First-principles data

r2SCAN meta-GGA gives Ti impurity in cubic Ni3Si in Pm-3m (chemical potentials bounded by the elemental phases or spontaneous vacancy formation, competing compounds not considered) (remark: this method missed its lab check; this route is in doubt) a Q (V_Ni mechanism, equilibrium, Ni-rich, from the most stable site) of 4.05 eV and an activation energy for Ni-vacancy-mediated diffusion at equilibrium under Si-rich conditions, referenced to the most stable site of 1.96 eV.
RPBE on r²SCAN geometries gives Ge impurity in trigonal Al3Ni2 in P-3m1 (chemical potentials bounded by the elemental phases or spontaneous vacancy formation, competing compounds not considered) (remark: the same calculation in r2SCAN missed its lab check; this route is in doubt) a Q (V_Ni mechanism, equilibrium, Ni-rich, from the most stable site) of 6.75 eV, an activation energy for Al-vacancy-mediated diffusion at equilibrium under Ni-rich conditions, referenced to the most stable site of 2.40 eV, an activation energy for Ni-vacancy-mediated diffusion at equilibrium under Al-rich conditions, referenced to the most stable site of 2.78 eV and a Q (V_Al mechanism, equilibrium, Al-rich, from the most stable site) of 3.39 eV.
RPBE on r²SCAN geometries predicts that Cr impurity in orthorhombic Ni2Si in Pnma (chemical potentials bounded by the elemental phases or spontaneous vacancy formation, competing compounds not considered) (remark: the same calculation in r2SCAN missed its lab check) has a Q (V_Ni mechanism, equilibrium, Ni-rich, from the most stable site) of 2.87 eV and an activation energy for Ni-vacancy-mediated diffusion at equilibrium under Si-rich conditions, referenced to the most stable site of 1.63 eV.